Calculated properties

According to r2SCAN, for its lowest face, indium hafnium nitride (In₂Hf₄N₃) [P3̄m1] has a specific surface energy of 0.67 J/m2 and a Φ of 4.03 eV.
At the r2SCAN meta-GGA level, cesium titanium nitride (Cs₃Ti₁₂N₁₆) [R3̄m] shows a B0 of 135 GPa.
According to r2SCAN meta-GGA, AlSnTaO6 [P42nm] has a calculated energy gap of 2.83 eV.
At the r2SCAN meta-GGA level, Cu₂SiTe₂Se [Cmc2₁] shows a density ρ of 5.62 g cm⁻³, an energy above the convex hull of competing phases of 64 meV per atom and a cohesive energy per atom of 3.41 eV per atom.